Computed values

| Formula | Case | Method | Remark | log10 k_hop(250 °C) in s⁻¹, minimum-Ea H⁺ transfer to a neighbouring O, defect charge +1 | log10 k_hop(400 °C) in s⁻¹, minimum-Ea H⁺ transfer to a neighbouring O, defect charge +1 |
|---|---|---|---|---|---|
| interstitial H in amorphous InGaZnO4 of low density (4.75 g/cm³) | mean over sites | HSE06 + transition-state theory with r2SCAN prefactors | a learned potential made the glass; not checked against measurements; leaves out hops that are too fast for the theory, which lowers the mean | 6.2 | 7.7 |